Relaxed structures from a DFT study of these cases:
- a 2-atom In cluster on hydroxylated monoclinic HfO2(-111), with 2.3 terminal OH and 2.3 bridging OH per nm²
- a single In adatom on hydroxylated monoclinic HfO2(-111), with 2.3 terminal OH and 2.3 bridging OH per nm²
- a 3-atom In cluster on hydroxylated monoclinic HfO2(-111), with 2.3 terminal OH and 2.3 bridging OH per nm²
- a 4-atom In cluster on hydroxylated monoclinic HfO2(-111), with 2.3 terminal OH and 2.3 bridging OH per nm²
- a 5-atom In cluster on hydroxylated monoclinic HfO2(-111), with 2.3 terminal OH and 2.3 bridging OH per nm²
- a 6-atom In cluster on hydroxylated monoclinic HfO2(-111), with 2.3 terminal OH and 2.3 bridging OH per nm²

They can include metastable forms and reference structures, such as a clean host or a free molecule. Learned potentials proposed many of the starting structures, and made any amorphous part.

A slab (H12Hf36In3O78, net moment 1 μB), relaxed in r2SCAN+rVV10 with the first 45 atoms held:
129
Lattice="11.8704 0 0 -4.9449 11.0328 0 0 0 29.8" pbc="T T F"
H 5.752 0.768 2.002
H 0.146 4.445 2.002
H 6.412 8.123 2.002
O 6.536 0.736 2.554
O 0.931 4.414 2.554
O 7.197 8.091 2.554
H 7.313 2.318 2.788
H 1.708 5.995 2.788
H -3.897 9.673 2.788
O 7.826 3.063 3.194
O 2.221 6.74 3.194
O -3.384 10.418 3.194
O 10.59 0.437 3.717
O 4.985 4.115 3.717
O -0.62 7.792 3.717
O 4.18 0.523 3.891
O -1.425 4.201 3.891
O 4.84 7.878 3.891
O 1.743 1.993 4.308
Hf 9.5 2.306 4.263
O 8.008 5.67 4.308
Hf 3.895 5.984 4.263
O 2.403 9.348 4.308
Hf -1.71 9.662 4.263
Hf 6.26 0.164 4.484
O 8.253 0.694 4.527
Hf 3.756 2.563 4.467
Hf 0.655 3.842 4.484
O 2.648 4.372 4.527
Hf -1.849 6.241 4.467
Hf 6.92 7.519 4.484
O -2.957 8.05 4.527
Hf 4.416 9.918 4.467
Hf 0.508 0.409 4.787
Hf 6.773 4.087 4.787
Hf 1.168 7.764 4.787
O 5.818 2.115 5.187
O 0.212 5.793 5.187
O 6.478 9.47 5.187
O -0.556 2.245 5.378
O 5.71 5.923 5.378
O 0.105 9.6 5.378
O 8.502 3.201 5.728
O 2.897 6.879 5.728
O -2.708 10.556 5.728
O 3.701 2.761 6.435
O -1.907 6.44 6.431
O 4.365 10.132 6.441
O 6.617 0.156 6.801
O 1.007 3.822 6.784
O 7.271 7.517 6.79
O 0.204 0.296 6.941
O 6.468 3.967 6.945
O 0.862 7.654 6.945
Hf 5.488 1.98 7.304
Hf -0.111 5.654 7.292
Hf 6.14 9.347 7.312
Hf -0.276 2.277 7.545
Hf 5.995 5.959 7.542
O 4.223 0.409 7.615
O -1.385 4.087 7.616
O 4.881 7.769 7.612
Hf 0.39 9.639 7.578
O 9.615 1.68 7.676
Hf 8.51 3.489 7.749
O 4.024 5.356 7.677
Hf 2.904 7.171 7.749
O -1.591 9.039 7.679
Hf -2.689 10.855 7.748
Hf 8.367 0.103 8.008
Hf 2.763 3.79 7.982
Hf -2.85 7.467 7.971
O 1.763 1.8 8.346
O 8.033 5.473 8.332
O 2.437 9.158 8.341
O 7.224 1.941 8.55
O 1.627 5.626 8.497
O -3.97 9.319 8.524
O -1.068 6.671 8.831
O 4.54 2.97 8.862
O 5.204 10.356 8.88
O -0.296 2.515 9.583
O 5.986 6.232 9.568
O 0.373 9.875 9.612
O 8.805 3.533 9.904
O 3.188 7.198 9.901
O -2.395 10.915 9.938
O 2.411 3.669 10.071
O -3.208 7.317 10.066
O 3.066 11.009 10.121
Hf 1.465 1.703 10.491
Hf 7.731 5.372 10.485
Hf 2.102 9.017 10.49
O -0.018 5.042 10.722
Hf -3.597 9.283 10.742
Hf 7.575 1.939 10.776
Hf 4.475 3.292 10.844
Hf 1.967 5.606 10.797
Hf -1.121 6.869 10.793
O 6.263 8.762 10.769
O 5.57 1.415 10.921
O 6.509 3.786 10.925
Hf 5.112 10.557 10.892
O 0.244 0.099 11.026
Hf -1.282 3.472 11.034
Hf 4.996 7.169 11.028
O 0.885 7.418 11
Hf -0.638 10.834 11.152
O -1.576 8.85 11.328
O 9.604 1.596 11.412
O 4.042 5.285 11.392
O 3.201 1.756 11.612
O -2.355 5.334 11.575
O 3.9 8.985 11.565
O 0.376 2.684 12.118
O 6.671 6.383 12.09
O 1.118 9.978 12.09
H 0.904 3.43 12.517
H 7.177 7.114 12.512
H 1.613 10.637 12.605
O 1.699 4.954 12.71
O 7.315 1.454 12.832
O -3.912 8.762 12.752
H -3.058 8.699 13.197
H 8.137 1.419 13.335
H 2.487 4.906 13.259
In 6.934 10.911 13.58
In 5.265 2.246 13.703
In 2.971 0.414 13.886

A slab (H12Hf36In3O78, net moment 1 μB), relaxed in r2SCAN+rVV10 with the first 45 atoms held:
129
Lattice="11.8704 0 0 -4.9449 11.0328 0 0 0 29.8" pbc="T T F"
H 5.752 0.768 2.002
H 0.146 4.445 2.002
H 6.412 8.123 2.002
O 6.536 0.736 2.554
O 0.931 4.414 2.554
O 7.197 8.091 2.554
H 7.313 2.318 2.788
H 1.708 5.995 2.788
H -3.897 9.673 2.788
O 7.826 3.063 3.194
O 2.221 6.74 3.194
O -3.384 10.418 3.194
O 10.59 0.437 3.717
O 4.985 4.115 3.717
O -0.62 7.792 3.717
O 4.18 0.523 3.891
O -1.425 4.201 3.891
O 4.84 7.878 3.891
O 1.743 1.993 4.308
Hf 9.5 2.306 4.263
O 8.008 5.67 4.308
Hf 3.895 5.984 4.263
O 2.403 9.348 4.308
Hf -1.71 9.662 4.263
Hf 6.26 0.164 4.484
O 8.253 0.694 4.527
Hf 3.756 2.563 4.467
Hf 0.655 3.842 4.484
O 2.648 4.372 4.527
Hf -1.849 6.241 4.467
Hf 6.92 7.519 4.484
O -2.957 8.05 4.527
Hf 4.416 9.918 4.467
Hf 0.508 0.409 4.787
Hf 6.773 4.087 4.787
Hf 1.168 7.764 4.787
O 5.818 2.115 5.187
O 0.212 5.793 5.187
O 6.478 9.47 5.187
O -0.556 2.245 5.378
O 5.71 5.923 5.378
O 0.105 9.6 5.378
O 8.502 3.201 5.728
O 2.897 6.879 5.728
O -2.708 10.556 5.728
O 3.7 2.756 6.434
O -1.908 6.447 6.433
O 4.364 10.128 6.439
O 6.611 0.15 6.799
O 1.004 3.823 6.781
O 7.272 7.513 6.797
O 0.207 0.296 6.942
O 6.472 3.972 6.942
O 0.862 7.654 6.944
Hf 5.496 1.976 7.298
Hf -0.114 5.656 7.293
Hf 6.142 9.346 7.317
Hf -0.275 2.275 7.54
Hf 5.996 5.958 7.544
O 4.227 0.414 7.64
O -1.383 4.09 7.616
O 4.886 7.767 7.625
Hf 0.389 9.635 7.578
O 9.62 1.682 7.679
O 4.019 5.357 7.661
Hf 2.905 7.168 7.745
O -1.592 9.037 7.68
Hf -2.692 10.849 7.746
Hf 8.51 3.493 7.75
Hf 8.37 0.106 8.004
Hf 2.756 3.798 7.972
Hf -2.85 7.467 7.986
O 1.769 1.794 8.346
O 8.03 5.476 8.349
O 2.436 9.147 8.342
O 7.234 1.944 8.524
O 1.628 5.627 8.493
O -3.965 9.315 8.529
O 4.555 3.016 8.847
O -1.066 6.669 8.843
O 5.201 10.35 8.873
O -0.276 2.54 9.569
O 5.978 6.2 9.578
O 0.375 9.851 9.61
O 8.781 3.537 9.91
O 3.183 7.184 9.906
O -2.401 10.906 9.943
O 2.42 3.67 10.059
O -3.192 7.327 10.093
O 3.065 10.992 10.105
Hf 1.459 1.707 10.485
Hf 7.725 5.362 10.505
Hf 2.112 9.008 10.478
O -0.01 5.042 10.722
O 5.567 1.409 10.782
Hf 7.574 1.92 10.803
Hf 4.5 3.264 10.806
Hf 1.977 5.593 10.811
Hf -1.112 6.849 10.809
O 6.26 8.752 10.755
Hf -3.607 9.285 10.784
Hf 5.102 10.556 10.89
O 0.229 0.101 10.974
Hf -1.29 3.47 11.019
O 6.513 3.772 11.027
Hf 4.997 7.159 11.034
O 0.904 7.421 11.045
Hf -0.646 10.895 11.089
O 9.639 1.596 11.361
O 4.048 5.261 11.412
O -1.524 8.847 11.373
O 3.232 1.779 11.584
O -2.351 5.322 11.572
O 3.898 8.97 11.564
O 0.367 2.679 12.109
O 6.666 6.386 12.101
O 1.119 10.01 12.116
H 0.891 3.423 12.52
H 7.166 7.125 12.519
H 1.617 10.793 12.507
O 7.334 1.228 12.71
O 1.69 4.937 12.716
O 7.912 8.752 12.762
H 8.132 1.153 13.245
H 2.448 4.906 13.306
H -3.175 8.687 13.319
In 11.828 0.052 13.516
In -0.415 9.03 13.688
In 2.898 0.632 13.828

A slab (H12Hf36In3O78, net moment 1 μB), relaxed in r2SCAN+rVV10 with the first 45 atoms held:
129
Lattice="11.8704 0 0 -4.9449 11.0328 0 0 0 29.8" pbc="T T F"
H 5.752 0.768 2.002
H 0.146 4.445 2.002
H 6.412 8.123 2.002
O 6.536 0.736 2.554
O 0.931 4.414 2.554
O 7.197 8.091 2.554
H 7.313 2.318 2.788
H 1.708 5.995 2.788
H -3.897 9.673 2.788
O 7.826 3.063 3.194
O 2.221 6.74 3.194
O -3.384 10.418 3.194
O 10.59 0.437 3.717
O 4.985 4.115 3.717
O -0.62 7.792 3.717
O 4.18 0.523 3.891
O -1.425 4.201 3.891
O 4.84 7.878 3.891
O 1.743 1.993 4.308
Hf 9.5 2.306 4.263
O 8.008 5.67 4.308
Hf 3.895 5.984 4.263
O 2.403 9.348 4.308
Hf -1.71 9.662 4.263
Hf 6.26 0.164 4.484
O 8.253 0.694 4.527
Hf 3.756 2.563 4.467
Hf 0.655 3.842 4.484
O 2.648 4.372 4.527
Hf -1.849 6.241 4.467
Hf 6.92 7.519 4.484
O -2.957 8.05 4.527
Hf 4.416 9.918 4.467
Hf 0.508 0.409 4.787
Hf 6.773 4.087 4.787
Hf 1.168 7.764 4.787
O 5.818 2.115 5.187
O 0.212 5.793 5.187
O 6.478 9.47 5.187
O -0.556 2.245 5.378
O 5.71 5.923 5.378
O 0.105 9.6 5.378
O 8.502 3.201 5.728
O 2.897 6.879 5.728
O -2.708 10.556 5.728
O 3.702 2.775 6.433
O -1.912 6.439 6.433
O 4.363 10.127 6.433
O 6.613 0.149 6.787
O 1.009 3.828 6.795
O 7.278 7.508 6.794
O 0.209 0.3 6.949
O 6.468 3.978 6.938
O 0.861 7.652 6.943
Hf 5.493 1.98 7.294
Hf -0.119 5.654 7.296
Hf 6.154 9.334 7.292
Hf 5.993 5.958 7.54
O 4.222 0.416 7.604
Hf -0.266 2.281 7.58
O -1.381 4.084 7.622
O 4.883 7.769 7.599
Hf 0.391 9.636 7.56
O 9.63 1.677 7.688
O 4.016 5.362 7.676
Hf 2.904 7.175 7.745
O -1.587 9.034 7.688
Hf -2.693 10.854 7.747
Hf 8.516 3.49 7.754
Hf 8.36 0.119 7.982
Hf 2.754 3.796 7.986
Hf -2.84 7.465 7.992
O 1.794 1.799 8.344
O 2.431 9.151 8.338
O 8.026 5.469 8.353
O 7.237 1.953 8.498
O 1.624 5.632 8.524
O -3.977 9.315 8.523
O 4.55 3.01 8.847
O -1.066 6.643 8.844
O 5.207 10.336 8.849
O -0.248 2.538 9.608
O 5.974 6.234 9.576
O 0.385 9.926 9.582
O 8.794 3.52 9.936
O 3.22 7.207 9.905
O -2.395 10.888 9.933
O 2.427 3.681 10.093
O -3.193 7.351 10.09
O 3.073 11.008 10.071
Hf 1.473 1.679 10.493
Hf 7.718 5.35 10.487
Hf 2.128 9.05 10.483
O 5.607 1.412 10.744
Hf 7.605 1.921 10.809
Hf 4.498 3.231 10.807
Hf 1.998 5.631 10.779
Hf -1.119 6.894 10.832
O 6.279 8.75 10.816
Hf -3.614 9.301 10.771
Hf 5.145 10.569 10.805
O -0.001 5.074 10.871
O 0.914 7.459 10.926
O 0.251 0.085 11.018
O 6.502 3.78 11.007
Hf 5 7.158 11.043
Hf -1.3 3.497 11.111
Hf -0.587 10.893 11.076
O 9.681 1.526 11.319
O -1.514 8.908 11.329
O 4.037 5.27 11.432
O -2.388 5.357 11.522
O 3.279 1.701 11.554
O 3.921 9.014 11.566
O 0.519 2.662 12.125
O 6.681 6.375 12.113
O 1.11 10.057 12.082
H 1.033 3.407 12.499
H 7.246 7.062 12.518
H 1.618 10.785 12.529
O 7.343 1.33 12.728
O 1.687 5.206 12.801
O -3.663 8.798 12.797
H 8.114 1.323 13.307
H 2.464 5.193 13.367
H 7.527 9.16 13.371
In -1.305 8.892 13.688
In -0.576 5.602 13.781
In -1.134 2.608 14.235

A slab (H12Hf36In3O78, net moment 1 μB), relaxed in r2SCAN+rVV10 with the first 45 atoms held:
129
Lattice="11.8704 0 0 -4.9449 11.0328 0 0 0 29.8" pbc="T T F"
H 5.752 0.768 2.002
H 0.146 4.445 2.002
H 6.412 8.123 2.002
O 6.536 0.736 2.554
O 0.931 4.414 2.554
O 7.197 8.091 2.554
H 7.313 2.318 2.788
H 1.708 5.995 2.788
H -3.897 9.673 2.788
O 7.826 3.063 3.194
O 2.221 6.74 3.194
O -3.384 10.418 3.194
O 10.59 0.437 3.717
O 4.985 4.115 3.717
O -0.62 7.792 3.717
O 4.18 0.523 3.891
O -1.425 4.201 3.891
O 4.84 7.878 3.891
O 1.743 1.993 4.308
Hf 9.5 2.306 4.263
O 8.008 5.67 4.308
Hf 3.895 5.984 4.263
O 2.403 9.348 4.308
Hf -1.71 9.662 4.263
Hf 6.26 0.164 4.484
O 8.253 0.694 4.527
Hf 3.756 2.563 4.467
Hf 0.655 3.842 4.484
O 2.648 4.372 4.527
Hf -1.849 6.241 4.467
Hf 6.92 7.519 4.484
O -2.957 8.05 4.527
Hf 4.416 9.918 4.467
Hf 0.508 0.409 4.787
Hf 6.773 4.087 4.787
Hf 1.168 7.764 4.787
O 5.818 2.115 5.187
O 0.212 5.793 5.187
O 6.478 9.47 5.187
O -0.556 2.245 5.378
O 5.71 5.923 5.378
O 0.105 9.6 5.378
O 8.502 3.201 5.728
O 2.897 6.879 5.728
O -2.708 10.556 5.728
O 3.702 2.773 6.44
O -1.905 6.435 6.434
O 4.358 10.119 6.431
O 6.609 0.157 6.796
O 1.01 3.826 6.8
O 7.268 7.502 6.782
O 0.204 0.299 6.944
O 6.474 3.976 6.941
O 0.864 7.647 6.941
Hf 5.477 1.995 7.316
Hf -0.105 5.653 7.299
Hf 6.151 9.332 7.292
Hf 5.99 5.953 7.543
Hf 0.388 9.634 7.543
O 4.225 0.412 7.622
Hf -0.269 2.28 7.573
O -1.376 4.091 7.627
O 4.883 7.767 7.622
O 9.618 1.681 7.678
Hf 8.526 3.5 7.744
O 4.017 5.36 7.681
O -1.588 9.036 7.666
Hf -2.699 10.854 7.748
Hf 2.903 7.165 7.751
Hf 8.359 0.107 7.974
Hf 2.769 3.783 8.015
Hf -2.846 7.473 7.97
O 8.032 5.474 8.345
O 2.423 9.146 8.343
O 1.769 1.798 8.352
O 7.248 1.964 8.521
O 1.63 5.621 8.522
O -3.977 9.304 8.495
O -1.055 6.685 8.848
O 5.197 10.349 8.839
O 4.55 2.995 8.877
O -0.299 2.503 9.608
O 5.988 6.215 9.578
O 0.374 9.879 9.578
O 8.815 3.561 9.945
O 3.176 7.213 9.92
O -2.418 10.861 9.901
O 2.413 3.648 10.116
O -3.185 7.343 10.062
O 3.056 10.992 10.073
Hf 1.442 1.666 10.502
Hf 7.729 5.378 10.48
Hf 2.12 9.037 10.498
Hf 7.606 1.929 10.728
O 6.25 8.726 10.725
O 5.604 1.393 10.76
O -0.052 5.077 10.79
Hf 1.96 5.597 10.826
Hf -1.113 6.923 10.809
Hf -3.63 9.283 10.778
Hf 5.147 10.551 10.8
Hf 4.44 3.199 10.914
O 0.233 0.066 11.009
O 6.515 3.786 11.016
Hf 4.971 7.152 11.022
O 0.895 7.451 11.011
Hf -0.612 10.836 11.032
Hf -1.268 3.468 11.137
O 9.626 1.509 11.345
O 4.047 5.279 11.384
O -1.563 8.936 11.408
O 3.235 1.605 11.555
O -2.395 5.437 11.606
O 3.913 9.016 11.571
O 0.461 2.671 12.088
O 6.675 6.418 12.132
O 1.067 10.064 12.107
H 7.198 7.237 12.402
H 0.95 3.398 12.548
H 1.574 10.78 12.539
O 1.736 4.998 12.744
O 7.954 8.639 12.707
O 7.326 1.523 12.777
H 8.187 1.492 13.213
H 2.533 4.935 13.279
H -3.126 8.584 13.252
In 6.095 3.454 13.515
In 9.304 4.364 13.846
In 7.089 6.082 14.86

A slab (H12Hf36In3O78, net moment 1 μB), relaxed in r2SCAN+rVV10 with the first 45 atoms held:
129
Lattice="11.8704 0 0 -4.9449 11.0328 0 0 0 29.8" pbc="T T F"
H 5.752 0.768 2.002
H 0.146 4.445 2.002
H 6.412 8.123 2.002
O 6.536 0.736 2.554
O 0.931 4.414 2.554
O 7.197 8.091 2.554
H 7.313 2.318 2.788
H 1.708 5.995 2.788
H -3.897 9.673 2.788
O 7.826 3.063 3.194
O 2.221 6.74 3.194
O -3.384 10.418 3.194
O 10.59 0.437 3.717
O 4.985 4.115 3.717
O -0.62 7.792 3.717
O 4.18 0.523 3.891
O -1.425 4.201 3.891
O 4.84 7.878 3.891
O 1.743 1.993 4.308
Hf 9.5 2.306 4.263
O 8.008 5.67 4.308
Hf 3.895 5.984 4.263
O 2.403 9.348 4.308
Hf -1.71 9.662 4.263
Hf 6.26 0.164 4.484
O 8.253 0.694 4.527
Hf 3.756 2.563 4.467
Hf 0.655 3.842 4.484
O 2.648 4.372 4.527
Hf -1.849 6.241 4.467
Hf 6.92 7.519 4.484
O -2.957 8.05 4.527
Hf 4.416 9.918 4.467
Hf 0.508 0.409 4.787
Hf 6.773 4.087 4.787
Hf 1.168 7.764 4.787
O 5.818 2.115 5.187
O 0.212 5.793 5.187
O 6.478 9.47 5.187
O -0.556 2.245 5.378
O 5.71 5.923 5.378
O 0.105 9.6 5.378
O 8.502 3.201 5.728
O 2.897 6.879 5.728
O -2.708 10.556 5.728
O 3.7 2.757 6.432
O -1.91 6.44 6.43
O 4.363 10.128 6.437
O 6.617 0.152 6.804
O 1.003 3.822 6.784
O 7.275 7.508 6.792
O 0.204 0.3 6.941
O 6.472 3.97 6.939
O 0.863 7.657 6.941
Hf 5.494 1.974 7.295
Hf -0.111 5.653 7.29
Hf 6.148 9.339 7.304
Hf 5.998 5.954 7.544
O 4.229 0.412 7.628
Hf -0.275 2.276 7.558
O -1.385 4.09 7.616
O 4.888 7.766 7.612
Hf 0.392 9.633 7.583
O 9.618 1.678 7.685
Hf 8.514 3.493 7.749
O 4.024 5.355 7.666
Hf 2.906 7.171 7.747
O -1.589 9.037 7.679
Hf -2.689 10.855 7.747
Hf 8.369 0.104 8.002
Hf 2.755 3.802 7.969
Hf -2.849 7.472 7.973
O 1.771 1.796 8.339
O 8.033 5.464 8.348
O 2.443 9.146 8.344
O 7.231 1.951 8.535
O 1.629 5.631 8.488
O -3.968 9.323 8.515
O 4.557 3.003 8.845
O -1.06 6.676 8.832
O 5.21 10.342 8.865
O -0.285 2.532 9.586
O 5.98 6.205 9.575
O 0.377 9.851 9.613
O 8.801 3.527 9.934
O 3.203 7.176 9.907
O -2.395 10.906 9.943
O 2.421 3.676 10.051
O -3.209 7.329 10.058
O 3.075 10.997 10.105
Hf 1.461 1.697 10.473
Hf 7.736 5.366 10.5
Hf 2.115 9.004 10.49
O -0.003 5.053 10.737
O 5.589 1.403 10.835
Hf 7.576 1.927 10.77
Hf 4.497 3.252 10.801
Hf 1.988 5.591 10.811
Hf -1.106 6.894 10.788
O 6.273 8.739 10.765
Hf -3.585 9.279 10.758
Hf 5.132 10.518 10.86
O 0.249 0.091 11.034
O 6.512 3.773 10.999
Hf 5.003 7.145 11.038
O 0.909 7.414 11.007
Hf -1.279 3.529 11.062
Hf -0.621 10.842 11.145
O 9.663 1.535 11.338
O -1.566 8.861 11.34
O 4.061 5.251 11.416
O 3.234 1.77 11.547
O -2.344 5.382 11.543
O 3.912 8.968 11.567
O 0.413 2.665 12.104
O 6.684 6.38 12.104
O 1.13 9.984 12.083
H 0.921 3.41 12.533
H 7.187 7.11 12.528
H 1.643 10.589 12.638
O 1.702 4.939 12.718
O 7.517 1.478 12.808
O -3.911 8.809 12.768
H -3.069 8.761 13.236
H 6.724 1.673 13.325
H 2.469 4.898 13.296
In 0.35 0.106 13.59
In 9.693 1.896 13.69
In 3.307 0.867 13.909

A slab (H12Hf36In3O78, net moment 1 μB), relaxed in r2SCAN+rVV10 with the first 45 atoms held:
129
Lattice="11.8704 0 0 -4.9449 11.0328 0 0 0 29.8" pbc="T T F"
H 5.752 0.768 2.002
H 0.146 4.445 2.002
H 6.412 8.123 2.002
O 6.536 0.736 2.554
O 0.931 4.414 2.554
O 7.197 8.091 2.554
H 7.313 2.318 2.788
H 1.708 5.995 2.788
H -3.897 9.673 2.788
O 7.826 3.063 3.194
O 2.221 6.74 3.194
O -3.384 10.418 3.194
O 10.59 0.437 3.717
O 4.985 4.115 3.717
O -0.62 7.792 3.717
O 4.18 0.523 3.891
O -1.425 4.201 3.891
O 4.84 7.878 3.891
O 1.743 1.993 4.308
Hf 9.5 2.306 4.263
O 8.008 5.67 4.308
Hf 3.895 5.984 4.263
O 2.403 9.348 4.308
Hf -1.71 9.662 4.263
Hf 6.26 0.164 4.484
O 8.253 0.694 4.527
Hf 3.756 2.563 4.467
Hf 0.655 3.842 4.484
O 2.648 4.372 4.527
Hf -1.849 6.241 4.467
Hf 6.92 7.519 4.484
O -2.957 8.05 4.527
Hf 4.416 9.918 4.467
Hf 0.508 0.409 4.787
Hf 6.773 4.087 4.787
Hf 1.168 7.764 4.787
O 5.818 2.115 5.187
O 0.212 5.793 5.187
O 6.478 9.47 5.187
O -0.556 2.245 5.378
O 5.71 5.923 5.378
O 0.105 9.6 5.378
O 8.502 3.201 5.728
O 2.897 6.879 5.728
O -2.708 10.556 5.728
O 3.701 2.774 6.439
O -1.906 6.435 6.433
O 4.357 10.119 6.431
O 6.612 0.156 6.797
O 1.012 3.825 6.8
O 7.271 7.501 6.782
O 0.203 0.301 6.942
O 6.473 3.977 6.939
O 0.863 7.649 6.939
Hf 5.477 1.993 7.315
Hf -0.105 5.65 7.298
Hf 6.152 9.329 7.291
Hf 5.993 5.953 7.544
Hf 0.391 9.634 7.544
O 4.224 0.413 7.617
Hf -0.266 2.28 7.574
O -1.377 4.091 7.624
O 4.882 7.767 7.618
O 9.621 1.681 7.679
Hf 8.525 3.5 7.744
O 4.02 5.359 7.681
Hf 2.902 7.165 7.75
O -1.586 9.036 7.667
Hf -2.7 10.855 7.747
Hf 8.361 0.111 7.973
Hf 2.771 3.786 8.015
Hf -2.845 7.476 7.97
O 8.034 5.472 8.346
O 2.426 9.145 8.344
O 1.773 1.797 8.352
O 7.248 1.966 8.519
O 1.63 5.623 8.519
O -3.978 9.306 8.494
O -1.051 6.685 8.847
O 5.2 10.349 8.838
O 4.552 2.993 8.877
O -0.297 2.506 9.606
O 5.99 6.221 9.577
O 0.375 9.884 9.576
O 8.82 3.559 9.945
O 3.182 7.211 9.919
O -2.411 10.859 9.9
O 2.413 3.651 10.114
O -3.184 7.344 10.059
O 3.057 10.995 10.07
Hf 1.444 1.664 10.501
Hf 7.731 5.374 10.479
Hf 2.123 9.035 10.497
Hf 7.612 1.928 10.728
O 6.255 8.727 10.727
O 5.609 1.391 10.761
O -0.046 5.077 10.792
Hf 1.967 5.597 10.826
Hf -1.11 6.921 10.807
Hf -3.623 9.283 10.776
Hf 5.15 10.55 10.798
Hf 4.442 3.198 10.912
O 0.236 0.066 11.007
O 6.514 3.787 11.011
Hf 4.975 7.153 11.022
O 0.897 7.453 11.009
Hf -0.607 10.837 11.032
Hf -1.264 3.469 11.137
O 9.632 1.509 11.345
O 4.053 5.278 11.386
O -1.559 8.933 11.408
O 3.236 1.606 11.553
O -2.394 5.439 11.603
O 3.914 9.018 11.569
O 0.465 2.671 12.086
O 6.684 6.423 12.132
O 1.071 10.06 12.106
H 7.209 7.249 12.394
H 0.955 3.4 12.544
H 1.579 10.774 12.539
O 1.738 4.993 12.743
O 7.955 8.632 12.703
O 7.331 1.52 12.775
H 8.191 1.495 13.212
H -3.126 8.567 13.248
H 2.534 4.929 13.279
In 6.098 3.445 13.512
In 9.314 4.386 13.844
In 7.07 6.089 14.814

A slab (H12Hf36In3O78, net moment 1 μB), relaxed in PBEsol with the first 45 atoms held:
129
Lattice="11.8704 0 0 -4.9449 11.0328 0 0 0 29.8" pbc="T T F"
H 5.752 0.768 2.002
H 0.146 4.445 2.002
H 6.412 8.123 2.002
O 6.536 0.736 2.554
O 0.931 4.414 2.554
O 7.197 8.091 2.554
H 7.313 2.318 2.788
H 1.708 5.995 2.788
H -3.897 9.673 2.788
O 7.826 3.063 3.194
O 2.221 6.74 3.194
O -3.384 10.418 3.194
O 10.59 0.437 3.717
O 4.985 4.115 3.717
O -0.62 7.792 3.717
O 4.18 0.523 3.891
O -1.425 4.201 3.891
O 4.84 7.878 3.891
O 1.743 1.993 4.308
Hf 9.5 2.306 4.263
O 8.008 5.67 4.308
Hf 3.895 5.984 4.263
O 2.403 9.348 4.308
Hf -1.71 9.662 4.263
Hf 6.26 0.164 4.484
O 8.253 0.694 4.527
Hf 3.756 2.563 4.467
Hf 0.655 3.842 4.484
O 2.648 4.372 4.527
Hf -1.849 6.241 4.467
Hf 6.92 7.519 4.484
O -2.957 8.05 4.527
Hf 4.416 9.918 4.467
Hf 0.508 0.409 4.787
Hf 6.773 4.087 4.787
Hf 1.168 7.764 4.787
O 5.818 2.115 5.187
O 0.212 5.793 5.187
O 6.478 9.47 5.187
O -0.556 2.245 5.378
O 5.71 5.923 5.378
O 0.105 9.6 5.378
O 8.502 3.201 5.728
O 2.897 6.879 5.728
O -2.708 10.556 5.728
O 3.702 2.761 6.432
O -1.909 6.446 6.43
O 4.365 10.133 6.436
O 6.617 0.156 6.804
O 1.003 3.828 6.783
O 7.274 7.512 6.793
O 0.207 0.301 6.94
O 6.475 3.972 6.937
O 0.866 7.657 6.939
Hf 5.492 1.971 7.288
Hf -0.113 5.652 7.283
Hf 6.146 9.336 7.297
Hf 6.001 5.958 7.543
O 4.226 0.413 7.618
Hf -0.271 2.282 7.558
O -1.389 4.091 7.607
O 4.884 7.766 7.603
Hf 0.394 9.638 7.58
O 9.62 1.683 7.696
Hf 8.509 3.495 7.749
O 4.024 5.359 7.672
Hf 2.901 7.172 7.748
O -1.588 9.042 7.685
Hf -2.696 10.857 7.749
Hf 8.37 0.109 8.005
Hf 2.756 3.806 7.971
Hf -2.848 7.479 7.979
O 1.766 1.8 8.342
O 2.437 9.149 8.345
O 8.027 5.469 8.351
O 7.23 1.952 8.536
O 1.627 5.63 8.493
O -3.968 9.323 8.518
O 4.557 3.003 8.838
O -1.06 6.675 8.827
O 5.203 10.336 8.857
O -0.28 2.553 9.584
O 5.979 6.219 9.574
O 0.369 9.854 9.61
O 8.795 3.534 9.936
O 3.198 7.18 9.907
O -2.394 10.916 9.939
O 2.427 3.68 10.049
O -3.203 7.336 10.061
O 3.073 11.002 10.102
Hf 1.455 1.704 10.484
Hf 7.731 5.374 10.504
Hf 2.107 9.008 10.489
O -0.002 5.064 10.748
O 5.587 1.416 10.839
Hf 7.578 1.937 10.765
Hf 4.495 3.256 10.791
Hf 1.991 5.599 10.799
Hf -1.11 6.895 10.784
O 6.274 8.748 10.768
Hf -3.579 9.293 10.761
Hf 5.124 10.516 10.851
O 0.237 0.097 11.008
O 6.509 3.78 11.007
Hf 5.006 7.151 11.041
O 0.908 7.419 11.02
Hf -1.276 3.534 11.062
Hf -0.621 10.848 11.137
O 9.657 1.538 11.328
O -1.561 8.867 11.34
O 4.055 5.259 11.425
O -2.343 5.383 11.543
O 3.239 1.779 11.552
O 3.909 8.97 11.559
O 0.41 2.686 12.104
O 6.692 6.403 12.097
O 1.137 10.013 12.079
H 0.942 3.476 12.503
H 7.204 7.176 12.492
H 1.674 10.691 12.554
O 1.7 4.873 12.695
O 7.501 1.43 12.799
O 7.943 8.742 12.755
H 2.495 4.807 13.249
H -3.07 8.708 13.22
H 6.705 1.654 13.319
In 0.33 0.082 13.566
In 9.695 1.877 13.683
In 3.267 0.778 13.894
